Q: What does rev-vdW-DF2 give for ordered MoSe0.75Te1.25 in P3m1 (remark: doubtful: the gap is so narrow that the bands may be crossed or inverted)?
A: The computed band gap is 0.07 eV.

Task: estimate the HSE06@PBE result for ZrSi2O6 in C222.
Answer: computed band gap 6.78 eV